hexagonal LiCr2B6 (P6/mmm, #191)
functional: r²SCAN
remark: metallic, and in good metals electrons carry most of the heat
average sound velocity vm: 7.51 km s⁻¹
maximum sound velocity over all directions: 12.04 km s⁻¹
min. single-crystal sound speed (all directions): 6.34 km s⁻¹
polycrystalline acoustic impedance: 43.3 MRayl
Cahill minimum thermal conductivity κ_min at 300 K: 1.89 W/m·K

orthorhombic CuGeAsSe (Pmn21, #31)
functional: r²SCAN
average sound velocity vm: 2.78 km s⁻¹
maximum sound velocity over all directions: 4.96 km s⁻¹
min. single-crystal sound speed (all directions): 1.97 km s⁻¹
polycrystalline acoustic impedance: 25.4 MRayl
Cahill minimum thermal conductivity κ_min at 300 K: 0.64 W/m·K

monoclinic HgWO4 (C2/c, #15)
functional: r²SCAN
average sound velocity vm: 2.16 km s⁻¹
maximum sound velocity over all directions: 5.41 km s⁻¹
min. single-crystal sound speed (all directions): 1.60 km s⁻¹
polycrystalline acoustic impedance: 34.0 MRayl
Cahill minimum thermal conductivity κ_min at 300 K: 0.71 W/m·K

monoclinic Bi3Se2S2 (C2/m, #12)
functional: r2SCAN+rVV10
remark: metallic, and in good metals electrons carry most of the heat
average sound velocity vm: 1.12 km s⁻¹
maximum sound velocity over all directions: 3.35 km s⁻¹
min. single-crystal sound speed (all directions): 0.65 km s⁻¹
polycrystalline acoustic impedance: 18.1 MRayl
Cahill minimum thermal conductivity κ_min at 300 K: 0.27 W/m·K

Hf3Zr6O (Cmc21)
functional: r²SCAN
remark: metallic, and in good metals electrons carry most of the heat
average sound velocity vm: 2.92 km s⁻¹
maximum sound velocity over all directions: 4.92 km s⁻¹
min. single-crystal sound speed (all directions): 2.52 km s⁻¹
polycrystalline acoustic impedance: 40.9 MRayl
Cahill minimum thermal conductivity κ_min at 300 K: 0.68 W/m·K

Na12Co4NbO4(CO3)4(PO4)3 (P1)
functional: r2SCAN+U
average sound velocity vm: 2.96 km s⁻¹
maximum sound velocity over all directions: 6.64 km s⁻¹
min. single-crystal sound speed (all directions): 1.41 km s⁻¹
polycrystalline acoustic impedance: 17.7 MRayl
Cahill minimum thermal conductivity κ_min at 300 K: 1.01 W/m·K

hexagonal CdWN2 (P63mc, #186)
functional: r2SCAN+rVV10
remark: metallic, and in good metals electrons carry most of the heat
average sound velocity vm: 3.13 km s⁻¹
maximum sound velocity over all directions: 6.29 km s⁻¹
min. single-crystal sound speed (all directions): 1.95 km s⁻¹
polycrystalline acoustic impedance: 62.1 MRayl
Cahill minimum thermal conductivity κ_min at 300 K: 1.05 W/m·K

monoclinic SnGe2O6 (C2/c, #15)
functional: r²SCAN
average sound velocity vm: 3.51 km s⁻¹
maximum sound velocity over all directions: 5.76 km s⁻¹
min. single-crystal sound speed (all directions): 2.82 km s⁻¹
polycrystalline acoustic impedance: 26.9 MRayl
Cahill minimum thermal conductivity κ_min at 300 K: 1.02 W/m·K

orthorhombic FeB2 (Pnma, #62)
functional: r²SCAN
average sound velocity vm: 7.15 km s⁻¹
maximum sound velocity over all directions: 11.30 km s⁻¹
min. single-crystal sound speed (all directions): 6.08 km s⁻¹
polycrystalline acoustic impedance: 63.6 MRayl
Cahill minimum thermal conductivity κ_min at 300 K: 1.94 W/m·K

tetragonal LiGe (I41/a, #88)
functional: r2SCAN+rVV10
remark: metallic, and in good metals electrons carry most of the heat
average sound velocity vm: 2.98 km s⁻¹
maximum sound velocity over all directions: 4.86 km s⁻¹
min. single-crystal sound speed (all directions): 2.20 km s⁻¹
polycrystalline acoustic impedance: 18.1 MRayl
Cahill minimum thermal conductivity κ_min at 300 K: 0.78 W/m·K

tetragonal Ti4TaAl3 (P4/mmm, #123)
functional: r²SCAN
remark: metallic, and in good metals electrons carry most of the heat
average sound velocity vm: 3.41 km s⁻¹
maximum sound velocity over all directions: 6.90 km s⁻¹
min. single-crystal sound speed (all directions): 1.87 km s⁻¹
polycrystalline acoustic impedance: 33.8 MRayl
Cahill minimum thermal conductivity κ_min at 300 K: 0.90 W/m·K

tetragonal KPN2 (I-42d, #122)
functional: r2SCAN+rVV10
average sound velocity vm: 4.62 km s⁻¹
maximum sound velocity over all directions: 9.58 km s⁻¹
min. single-crystal sound speed (all directions): 3.36 km s⁻¹
polycrystalline acoustic impedance: 27.7 MRayl
Cahill minimum thermal conductivity κ_min at 300 K: 1.32 W/m·K

cubic ordered AlSb0.25As0.75 (P-43m, #215)
functional: r2SCAN+rVV10
average sound velocity vm: 3.57 km s⁻¹
maximum sound velocity over all directions: 6.02 km s⁻¹
min. single-crystal sound speed (all directions): 2.67 km s⁻¹
polycrystalline acoustic impedance: 22.1 MRayl
Cahill minimum thermal conductivity κ_min at 300 K: 0.73 W/m·K

elpasolite Cs2LiLaCl6 (Fm-3m, #225)
functional: r2SCAN+rVV10
average sound velocity vm: 2.11 km s⁻¹
maximum sound velocity over all directions: 3.44 km s⁻¹
min. single-crystal sound speed (all directions): 1.89 km s⁻¹
polycrystalline acoustic impedance: 11.9 MRayl
Cahill minimum thermal conductivity κ_min at 300 K: 0.40 W/m·K

orthorhombic Sc5SbS4 (Immm, #71)
functional: r²SCAN
remark: metallic, and in good metals electrons carry most of the heat
average sound velocity vm: 3.93 km s⁻¹
maximum sound velocity over all directions: 7.39 km s⁻¹
min. single-crystal sound speed (all directions): 2.89 km s⁻¹
polycrystalline acoustic impedance: 26.1 MRayl
Cahill minimum thermal conductivity κ_min at 300 K: 0.92 W/m·K

orthorhombic NaCdBi (Pnma, #62)
functional: r2SCAN+rVV10
remark: metallic, and in good metals electrons carry most of the heat
average sound velocity vm: 1.53 km s⁻¹
maximum sound velocity over all directions: 3.03 km s⁻¹
min. single-crystal sound speed (all directions): 0.95 km s⁻¹
polycrystalline acoustic impedance: 18.2 MRayl
Cahill minimum thermal conductivity κ_min at 300 K: 0.32 W/m·K